* ZrCrSi2 (space group #71): r²SCAN ρλ along the worst axis 41.0 ×10⁻¹⁶ Ω m²
* PdZn7 (space group #225): r²SCAN C11 141 GPa, C12 99.5 GPa, C44 59.3 GPa
* Sr2AgGa4Sn3 (space group #115): r²SCAN ε_2^inter(3 eV) 18, ε_2^inter(5 eV) 5.0
* Zr8Sn4CN3 (space group #164): r²SCAN density of electronic states at ε_F 0.38 per eV per atom
* Tl2SrNpS4 (space group #10): r2SCAN+rVV10 Np–S nearest-neighbor distance 2.66 angstrom, Sr–S nearest-neighbor distance 2.94 angstrom, Tl–S nearest-neighbor distance 3.14 angstrom
* VCrNiPt (space group #47): r²SCAN ρλ along the worst axis 13.2 ×10⁻¹⁶ Ω m², current spin polarisation P -19 %
* Na2ScInI6 (space group R3): r2SCAN+rVV10 absolute value of the nuclear quadrupole coupling constant of indium 5.15 MHz, highest NQR transition frequency for In 0.858 MHz
* Er4RhIn (space group #216): r²SCAN bare conduction-electron plasma energy E_p 1.15 eV, lowest-energy plasmon 12.93 eV, solar absorptance at zero transmittance 43 %, visible light transmittance of a 10 nm film 26 %, average interband ε₂ between 800 and 2500 nm 43
* BiReO4 (space group #63): r²SCAN (remark: metallic, and in good metals electrons carry most of the heat) K/G 2.14, v_l 5.02 km s⁻¹, transverse speed of sound 2.69 km s⁻¹, average speed of sound 3.01 km s⁻¹, Θ_D 378 K, minimum lattice thermal conductivity κ_min 1.0 W/mK
* CsBa2MoF8 (space group #10): r2SCAN+U effective mass of electrons at an angle of 16° to the normal of the ab plane 0.54 m₀, effective electron mass m*_e (⊥ to that direction) 0.66 m₀
* Tl3PaSn2S6 (space group #12): r2SCAN+rVV10 average Bader charge of Tl 0.60 e, average Bader charge of Pa 2.28 e, average Bader charge of Sn 1.11 e, average Bader charge of S -1.05 e
* CsK4CuSb2 (space group R-3m), 121Sb Mössbauer spectrum: r2SCAN+rVV10 Sb Mössbauer isomer shift with respect to InSb 1.24 mm/s, e²qQ for Sb -0.50 mm/s, Sb-site V_zz 1.15 ×10²¹ V/m², Sb quadrupolar asymmetry parameter η_Q 0.00